H2O adsorbate on the Ru(10-15) slab with a pre-existing adlayer of 1.8 Cp rings/nm², slab cell with a surface area of 1.69 nm²
functional: rev-vdW-DF2
minimum bond length from adsorbed-species oxygen to surface ruthenium: 2.30 Å
adsorbate O–H bond length: 0.99 Å